Computed values

interstitial H near the interface of Si3N4 on the polar faces of Al0.25Ga0.75N, Si3N4 on N-face Al0.25Ga0.75N(000-1), interface 2, 2.0 Å deep in the Al0.25Ga0.75N, 1 N neighbours for q = +1, 3 Al for q = -1 by DFT (r2SCAN) (remark: one site in one model; a metastable level in HSE06; the same calculation in HSE06 missed its lab check) -> (0/-1) charge transition level above the VBM of Al0.25Ga0.75N 1.37 eV
O interstitial near the Al2O3/Al0.25Ga0.75N(0001) interface, 4.8 Å into the Al0.25Ga0.75N from interface 1, the Ga face, (0001), of Al0.25Ga0.75N against Al2O3, bonded to 2 Al + 2 Ga at charge +2, bonded to 3 Al at charge -2 by TASK (remark: one site in one model; a metastable level in HSE06; includes a wider rearrangement of the stack; the defect moves or rebonds away from this site; the same calculation in HSE06 missed its lab check) -> (+2/+1) charge transition level above the VBM of Al0.25Ga0.75N 1.02 eV, (+1/0) charge transition level above the VBM of Al0.25Ga0.75N 0.62 eV, (0/-1) charge transition level above the VBM of Al0.25Ga0.75N 2.98 eV, (-1/-2) charge transition level above the VBM of Al0.25Ga0.75N 2.21 eV
N vacancy near the interface of SiO2 on polar Al0.25Ga0.75N surfaces, 5.9 Å deep in Al0.25Ga0.75N from interface 2, the N-polar (000-1) face of Al0.25Ga0.75N in contact with SiO2, coordinated by 2 Al and 2 Ga by DFT (r2SCAN) (remark: one site in one model; not converged with the cell's size; an unsure charge correction; the same calculation in HSE06 missed its lab check) -> (+3/+1) charge transition level above the VBM of Al0.25Ga0.75N 0.53 eV